Formula & Symmetry & System & Functional & Remark & Result \\
\hline
BeSe & #216 & in tension along [110], other stresses relaxed & DFT-r2SCAN & - & Be-Se bond length (most elongated bond of this type) under a tensile strain of 0% 2.238 Å; Be-Se bond length (most elongated bond of this type) under a tensile strain of 1% 2.247 Å; Be-Se bond length (most elongated bond of this type) under a tensile strain of 2.5% 2.261 Å; Be-Se bond length (most elongated bond of this type) under a tensile strain of 5% 2.285 Å; Be-Se bond length (most elongated bond of this type) under a tensile strain of 7.5% 2.312 Å; Be-Se bond length (most elongated bond of this type) under a tensile strain of 10% 2.340 Å \\
Bi on Mo's site in free-standing monolayer 2H-MoTe2 & - & - & DFT-HSE06 & such sites, shapes and spins missed their lab check & Bi–Te bond length to the nearest neighbor (q = -2) 2.95 Å; net Bader charge of Bi in the -2 charge state 0.79 e \\
4H-SiC & - & substitutional gold on the silicon site, 4H polytype, charge 0, spin 3/2, on the hexagonal site of Si, about C3v symmetry, nucleus: C with 4 Si at 1.88 to 1.89 Å, 4.77 Å from the atom with the most spin, mean of 3 alike & PBEsol on HSE06 geometries & - & ¹³C isotropic hyperfine parameter a$_{iso}$ 4.53 MHz; ¹³C anisotropic hyperfine parameter b (A∥ = a + 2b) 1.33 MHz; ∫(ρ↑ − ρ↓) dV over the atom's Voronoi cell 0.038 electrons \\
an adlayer of atomic H on Al/Cu-terminated η2-CuAl(001) (axes b < c < a) & - & 1.23 nm² cell & rev-vdW-DF2 & lies above a mixture of thinner and denser layers in rev-vdW-DF2 & Φ at 10.6 adsorbates per nm² 5.27 eV; q$_{Bader}$ per adsorbate (average, 10.6 nm⁻²) -0.61 e \\
bare β-Si$_3$N$_4$ (0001) surface & - & C atom (bonded to 3 H and N; C-N 1.44 Å; one of 2 alike) of intact adsorbed Ti(NMe2)4, coverage 0.67 per nm² & HSE06 ΔSCF on r2SCAN+rVV10 geometries & its lab check passed, but had no case like this; the surface is metastable, as it has a lower form; at best metastable, as a reacted form is lower & C 1s binding energy (referenced to the vacuum level of the adsorbate-free surface, calibrated to one measured line) 292.70 eV \\
(Zn, La) co-substituted perovskite SrHfO$_3$ (1 Zn on Hf sites and 2 La on Sr sites per 8 formula units) & - & lowest arrangement found, stress-free, space group P1 & r2SCAN+rVV10 & not checked against measurements & mean bond distance around Sr 2.664 Å; min. Sr bond length 2.458 Å; Sr-site ECoN 7.7; maximum displacement d$_{max}$ of Sr from its ideal site 0.29 Å; mean bond distance around La 2.560 Å; min. La bond length 2.364 Å \\
Mg substituting for Ni at the (011) twin boundary in MnP-type NiSi & - & one solute atom per 0.66 nm² & DFT-r2SCAN & not checked against measurements & Rice-Wang strengthening energy per solute atom (positive = strengthening, negative = embrittling), solute left at its as-cleaved site -1.39 eV; ΔW$_{sep}$ per unit area, no solute redistribution after cleavage -0.34 J/m^2; surface segregation energy from a substitutional site in bulk NiSi, solute left at its as-cleaved site (negative if bound) -2.23 eV \\
decomposition of N$_2$O* to N$_2$* + O* over Ru(0001) in the presence of coadsorbed cyclopentadienyl (Cp) at 1.9 nm⁻² & - & 1.59 nm² cell & optB88-vdW//rev-vdW-DF2 & the same calculation in rev-vdW-DF2 missed its lab check on clean surfaces' barriers; the clean surface's value is doubtful; the clean surface's cell may differ in width & transition-state destabilization relative to the clean surface, both energies referenced to the gas (positive = less stable) -0.21 eV \\
a-Ga-Zn-O (cation ratio Ga:Zn = 5:1) & - & Ga atom (neighbours O at 1.81, 1.84, 1.86 and 1.86 Å; nearest metal Ga at 2.99 Å; 4.68 Å from the defect) at an O vacancy holding one H (charge 0; as H on metal; the missing O was bonded to 3 Ga; nearest metals Ga at 2.0 Å, Ga at 2.0 Å, Ga at 2.1 Å, Ga at 3.2 Å and Ga at 3.4 Å) & DFT-r2SCAN & a learned potential made the glass; it may ionize in a larger cell; this form is never the stable one in HSE06 & s-projected atomic spin population (PAW sphere) 0.010 electrons; p contribution to the atom's net spin in its projector augmented-wave (PAW) sphere 0.004 electrons; d-orbital spin population in the atom's PAW sphere 0.001 electrons \\
a-In-Zn-O (cation ratio In:Zn = 1:2) & - & O atom (neighbours Zn at 1.89 Å (which has 4 O), Zn at 1.92 Å (4 O), Zn at 2.04 Å (3 O), Zn at 2.10 Å (4 O); 2.46 Å from the defect) at an O vacancy holding one H (charge -1; as H on metal; the missing O was bonded to 4 Zn; nearest metals Zn at 1.6 Å, Zn at 1.6 Å, Zn at 1.8 Å, Zn at 2.1 Å and Zn at 3.3 Å) & LAK on r2SCAN geometries & such values missed their lab check; a learned potential made the glass; it may ionize in a larger cell; metals trap two of the electrons, and in HSE06 such forms are almost never as stable as charge +1 & oxygen-17 quadrupolar coupling C_Q -2.21 MHz; quadrupole asymmetry parameter η 0.32 \\
RuO$_2$(110)-supported Al_6 cluster (bare support) & - & lowest form found, unreacted with the surface & r2SCAN+rVV10 & this method missed its lab check; a larger cell may hold a lower, longer shape; rests on an intact structure that is metastable against reacting with the surface; the slab's magnetism may be an artefact & energy released per atom when isolated adatoms aggregate into the cluster (positive if exothermic) -0.04 eV; dissociation energy for loss of one atom as an isolated adatom -0.23 eV; ΔE per atom relative to bulk metal -1.17 eV; average energy per atom needed to remove all atoms of the cluster from the surface to vacuum as free atoms 4.91 eV; fragmentation energy into adsorbed clusters of 4 and 2 atoms -0.75 eV; fragmentation energy into adsorbed clusters of 3 and 3 atoms 0.05 eV \\
zircon-type ZrSiO$_4$ & - & complex formed by hydrogen at an interstitial site and substitutional phosphorus on the silicon site, charge -1, spin 1/2, about C1 symmetry, nucleus: O with 1 P at 1.58 Å and 2 Zr at 2.25 to 2.36 Å, 2.36 Å from the atom with the most spin & DFT-HSE06 & this charge is never the stable one & principal component of A(¹⁷O) with the smallest absolute value 1.55 MHz; ¹⁷O principal hyperfine coupling constant (middle by magnitude) 5.45 MHz; ¹⁷O A-tensor eigenvalue of largest magnitude 6.15 MHz; A$_{iso}$^core(¹⁷O) 0.40 MHz \\
O vacancy with added S near the interface of monoclinic HfO$_2$(001) on amorphous SiO$_2$ & - & 0.2 Å into the monoclinic HfO2 from interface 1 & DFT-r2SCAN & one site in one model; a metastable level in HSE06; the defect moves or rebonds away from this site; includes a wider rearrangement of the stack; the same calculation in HSE06 missed its lab check & trap energy above the monoclinic HfO$_2$ valence band, +2/+1 transition 2.08 eV; trap energy above the monoclinic HfO$_2$ valence band, +1/0 transition 1.20 eV \\
ZnMgO$_2$ & #26 & argon at an interstitial site, an ordered alloy & DFT-HSE06 & the carriers may be the host's own; a lower state may be missing; the guest may have taken a host atom's site; the host's gap may be too narrow; this method missed its lab check & E(0/2+) - E$_{VBM}$ 1.36 eV; E$_{CBM}$ - E(0/2+) 2.51 eV \\
(chd)Ir* -> Ir* + chd* on iridium(100) & - & chd: 1,3-cyclohexadiene & harmonic transition-state theory on RPBE//rev-vdW-DF2 & the barrier may be too low, as DFT didn't follow the whole path; the saddle is mainly another motion than the bond's breaking & log10(k$_f$/s⁻¹) at 200 °C -4.5; log10(k$_f$/s⁻¹) at 300 °C -1.6; log10(k$_f$/s⁻¹) at 400 °C 0.5; log10 of the reverse rate constant in s⁻¹ at 300 °C, per site at unit coverages 3.7 \\
adsorbate-free Mo(110) & - & band of the torsion of CH3 bonded to three Mo (one mode per cell) at the reacting site after the step OMe* → O* + CH3* (earlier: OMe is adsorbed alone), 1.1 nm² cell & r2SCAN+rVV10 & such values missed their lab check in r2SCAN+rVV10; the product may have lower forms & harm. freq. 430 cm⁻¹; ω$_{harm}$ (D in place of H) 305 cm⁻¹ \\
hydroxylated m-HfO$_2$($\bar{1}$11) with terminal and bridging OH coverages of 2.3 and 2.3 nm⁻² & - & F atom (bonded to Ta, and to Hf of the surface; F-Ta 2.05 Å, F-surface Hf 2.13 Å) of intact adsorbed TaF5, coverage 0.76 per nm² & HSE06 ΔSCF on r2SCAN+rVV10 geometries & its lab check passed, but had no case like this; partly dissociated, with a bond stretched by over 18%; a bond of the surface opens & F 1s binding energy (referenced to the vacuum level of the adsorbate-free surface, calibrated to one measured line) 690.80 eV \\
a-In–Ga–Zn–O with cation ratio In:Ga:Zn = 2:1:3 & - & Zn atom (neighbours O at 1.98, 2.04, 2.05 and 2.07 Å; nearest metal Ga at 2.86 Å; 2.27 Å from the defect) at an O vacancy (charge +2; the missing O was bonded to 1 In, 1 Ga and 2 Zn; nearest metals Zn at 2.1 Å, Zn at 2.3 Å, In at 2.4 Å, Ga at 2.4 Å and Zn at 3.3 Å) & r2SCAN ΔSCF & not checked against measurements; a learned potential made the glass; without the cell's charged background, about 0.2 eV higher per unit of positive charge & ΔE$_B$(Zn 2p) with respect to the pristine-film Zn average 0.60 eV \\
monoclinic ZrO$_2$ & - & substitutional carbon on the oxygen site, on the O site with 3 Zr neighbours at a mean 2.09 Å, net spin 1 μB at charge +5 and 0 μB at charge +4, in a metastable form at charge +4 & HISS & it has rearranged away from the named sites; one charge is never the lowest (negative U); the host also self-traps holes; such values missed their lab check & full width at half maximum of the emission band at 0 K for hole capture at charge +4 0.66 eV \\
shorted capacitor of tetragonal (P42/nmc) ZrO2 (100) between O-ended RuO2(100) electrodes & - & 8 cation planes thick, clamped to the polar phase's lattice, pseudocubic indices, fourfold axis in the plane along the polar phase's long axis, rutile RuO2 strained to fit the film, single domain, at the narrower of its two interfaces & r2SCAN+rVV10 & not checked against measurements; an electrode reconstructed; an interface reacted; the film reconstructed here & d(outermost film cations–first electrode plane) 1.54 Å; corrugation of the electrode plane nearest the film 0.54 Å; net Bader charge on the half of the electrode adjacent to the interface -1.53 e/nm²; mean Bader charge on the outermost oxygen atoms of the film -1.10 e; height of the film's outermost O atom relative to its last cation plane 1.72 Å \\
CoSi & #198 & freestanding 1.75 nm thick membrane with (100) surface orientation, made, 32 atomic layers, both faces Co/Si-terminated and cut 0.87 Å above the next Co/Si layer, with 5.2 O atoms/nm² adsorbed in an ordered layer on the top face, 300 K, current along the less conductive in-plane <100> axis & PBEsol on rescaled r2SCAN geometries & not checked against measurements & ballistic Landauer conductance per unit width at μ − E$_F$ = -0.2 eV 4.93 G₀/nm; ballistic Landauer conductance per unit width at μ − E$_F$ = -0.1 eV 3.93 G₀/nm; ballistic Landauer conductance per unit width at μ − E$_F$ = +0.1 eV 4.40 G₀/nm; ballistic Landauer conductance per unit width at μ − E$_F$ = +0.2 eV 3.55 G₀/nm \\
Al$_2$SiO$_5$ in the amorphous state & - & reaction Al-O + NH3 → Al-NH2 + H-O of one molecule with one Al-O bond, at one 1.8 Å bond picked as typical, with the attacked Al bonded to 4 O, and the leaving O to 3 Al at angles of 123° and 127° to the bond & r2SCAN+rVV10 & barely checked against measurements; a learned potential made the glass; other bonds change too; probably about 0.2 eV too low, to judge by coupled cluster on molecules; the search is unsure in glasses with a metal; includes the molecule's move from another atom, where it may react more easily; the attacked bond doesn't fully break & E$_{TS}$ − E(lowest state of the molecule beside the bond) 0.87 eV \\
rhombohedral LaAlO3 & R-3c & Ca on La's site next to Si on Al's site, charge 0, C1 symmetry & PBEsol at r2SCAN's lattice & - & average distance between the defect Si atom and 6 neighboring O atoms 1.820 Å \\
wurtzite GaN & P63mc & Ge on Ga's site next to a vacancy of N, charge +1, spin 1/2, about C3v symmetry, nucleus: N with 1 Ge at 1.92 Å and 3 Ga at 1.97 Å, 1.92 Å from the atom with the most spin, mean of 3 alike & DFT-HSE06 & - & l = 1 component of the spin population in the atom's PAW sphere 0.043 electrons \\
a-In–Ga–Zn–O with cation ratio In:Ga:Zn = 5:1:6 & - & metal with a share of the trapped electrons at an O vacancy holding one H (charge -1; with two electrons trapped on metals) & DFT-r2SCAN & such values missed their lab check, which had only other elements; a learned potential made the glass; most sites may ionize in a larger cell; some sites aren't minima in HSE06; some sites include a lasting rearrangement of the glass; most sites are probably less stable than at charge +1 & 11-site mean of the magnitude of C_Q = eQV_zz/h for In-115 bound to 4 O 235 MHz \\
transition state of nitrogen in-diffusion at the Si–Ti-terminated Ti$_5$Si$_3$(0001) surface & - & 2.1 N atoms/nm², between its most stable site up to 2.15 Å deep and that 2.15 to 4.3 Å deep & rev-vdW-DF2 & - & Δz of N from the topmost clean-surface atoms (positive outward) -2.56 Å; nearest-neighbor N–Ti distance 1.88 Å; partial charge on N from Bader analysis -1.55 e \\
a-In-Zn-O (cation ratio In:Zn = 1:5) & - & In atom (bonded to 5 O; 3.59 Å from the defect) at an O vacancy (charge 0; the missing O was bonded to 4 Zn; nearest metals Zn at 1.6 Å, Zn at 1.7 Å, Zn at 1.8 Å, Zn at 2.0 Å and Zn at 3.4 Å) & DFT-r2SCAN & such values missed their lab check, which had only other elements; a learned potential made the glass & QCC C_Q for In-115 -153 MHz; quadrupole asymmetry parameter η 0.40 \\
Si(100)-(2×1), with one H on each dimer atom & - & etch step H(g) → H (on the site's neighbour Si), with the surface's Si-Si parted (the first reaction of H• near the Si-Si back bond of (*Si)2(*SiH)SiH; biaxially strained by -2%), 1.14 nm² cell & HSE06-D3(BJ)//r2SCAN+rVV10 & its k-points omit Γ, so the gap may be too wide & calculated gap between the highest occupied and lowest unoccupied levels of the thin slab before reaction, including surface states 2.11 eV; vacuum-aligned HOMO level of the starting slab -5.29 eV; energy of the lowest unoccupied state of the initial slab, referenced to vacuum -3.18 eV; calculated gap between the highest occupied and lowest unoccupied levels of the thin slab with adsorbed products, including surface states 1.02 eV \\
α-cristobalite SiO$_2$(101) surface with a single-silanol density of 4.9 nm⁻² & - & reaction O-Sb(OEt)2* + Te(SiMe3)2 → O-Sb(OEt)(Te(SiMe3))* + SiMe3(OEt) (ligand swap with a co-reactant; following O-H* + Sb(OEt)3 → O-Sb(OEt)2* + EtOH; the grafted Sb is bonded to one O of the surface), 1.63 nm² cell & r2SCAN+rVV10 & not checked against measurements & activation barrier from the adsorbed state 0.87 eV; TS energy vs. separated reactants 0.09 eV; reverse reaction barrier relative to the adsorbed product state 0.84 eV \\
Ta5N6 & P63/mcm & H trapped at a vacancy of Ta, the lowest of the inequivalent Ta sites & r2SCAN+rVV10 on rescaled r2SCAN geometries & not checked against measurements; the real crystal is probably full of vacancies, unlike this ideal one; a site further from the vacancy may bind it more & base-10 logarithm of the number of vacancies per host atom needed to bind half of the hydrogen atoms at 100 °C -2.9; base-10 logarithm of the number of vacancies per host atom needed to bind half of the hydrogen atoms at 400 °C -2.1; base-10 logarithm of the number of vacancies per host atom needed to bind half of the hydrogen atoms at 800 °C -1.8 \\
SiO$_2$/Si$_3$N$_4$ & - & N atom (bonded to 3 Si at 1.70 to 1.92 Å; 2.7 Å from the defect's centre; 1.0 Å into the amorphous Si3N4 from the interface) at an O vacancy (charge -1; spin moment 1 μB; 0.4 Å into the amorphous SiO2 from the interface) in a stack & HSE06 ΔSCF & atoms' shifts narrowly missed their lab check; one small model of the interface; the mean of any spin-split line; the carrier is trapped on other atoms nearby & N 1s chemical shift relative to the same atom in the absence of the defect -1.55 eV \\
SiO$_2$ on (001)-oriented Si$_{0.5}$Ge$_{0.5}$ strained to match the silicon lattice & - & interstitial H (charge -1; 1.0 Å into the amorphous SiO2 from the interface; nearest its centre are H at 0.0 Å, Si at 1.5 Å and O at 2.5 Å) in a stack & PBEsol on HSE06 geometries & atoms' shifts narrowly missed their lab check; one small model of the interface; the alloy is an ordered stand-in; includes a wider rearrangement of the stack; atoms move off their sites & initial-state Si 2p XPS shift produced by the defect at a single atomic site 1.5 Å from its center -0.62 eV; initial-state O 1s core-electron binding energy shift (ΔCEBE) induced by the defect on one atom lying 2.5 Å from its centre, the lower in value of 2 classes at that radius -0.36 eV; defect-induced initial-state O 1s binding-energy shift for one atom 2.5 Å from the defect center (higher-valued of 2 site types at that distance) -0.29 eV; initial-state O 1s XPS shift produced by the defect at a single atomic site 2.6 Å from its center -0.23 eV; initial-state O 1s XPS shift produced by the defect at a single atomic site 2.9 Å from its center -0.13 eV; initial-state Si 2p XPS shift produced by the defect at a single atomic site 3.0 Å from its center -0.45 eV \\